Computed values

We ran r2SCAN on cubic Zn₃MnSe₄ (zinc manganese selenide) (P4̄3m) (at a temperature of 300 K) and found that its lattice thermal conductivity κL is 4.9 W/mK, its kL (no isotope scattering) is 4.9 W/mK, its lattice contribution to the thermal conductivity with 100 nm grains is 2.3 W/mK, its phonon thermal diffusivity Dph is 2.9 mm²/s, its constant-volume volumetric heat capacity ρc_v is 1.67 MJ/(m³ K) and its mode-heat-capacity-weighted average anharmonic linewidth as a percentage of frequency is 2.1. We ran r2SCAN on rhombohedral Sr₃HoRhO₆ (strontium holmium rhodium oxide) (R3̄c) and found that its Sr c-axis RMS displacement at 298 K is 0.074 angstrom, its 298 K rms displacement ⟨u_⊥c²⟩^(1/2) of strontium atoms is 0.074 angstrom, its Ho c-axis RMS displacement at 298 K is 0.057 angstrom, its 298 K rms displacement ⟨u_⊥c²⟩^(1/2) of holmium atoms is 0.064 angstrom, its Rh c-axis RMS displacement at 298 K is 0.052 angstrom and its 298 K rms displacement ⟨u_⊥c²⟩^(1/2) of rhodium atoms is 0.057 angstrom. When electron transport in monoclinic CaGaTaO₅ (calcium gallium tantalum oxide) (C2/c) is calculated with r²SCAN+SOC, the Seebeck coefficient at 600 K and a carrier concentration of 1e+18 cm⁻³ is -608 μV/K, the Seebeck coefficient at 600 K and a carrier concentration of 1e+19 cm⁻³ is -411 μV/K, the Seebeck coefficient at 600 K and a carrier concentration of 1e+20 cm⁻³ is -229 μV/K and the Seebeck coefficient at 600 K and a carrier concentration of 1e+21 cm⁻³ is -116 μV/K. When monoclinic BiTaF₈ (bismuth tantalum fluoride) (P2₁/m) is calculated with r²SCAN+rVV10 and r²SCAN, the centre of the most intense infrared absorption band is 544 cm^-1, the integrated IR intensity (strongest peak) is 708 km/mol, the total IR intensity is 3551 km/mol and the highest polar longitudinal optical phonon frequency is 727 cm^-1.